First-principles data

compound & case & functional & H-Cl distance (forming bond) [Å] & H-Cl Mayer bond order (forming bond) \\
\hline
transition state for the gas-phase protolysis reaction Al(CH$_{3}$)$_{2}$Cl + PH$_{3}$ → Al(CH$_{3}$)$_{2}$(PH$_{2}$) + HCl & on the S = 0 spin surface & ωB97X-D3(BJ) & 1.43 & 0.63 \\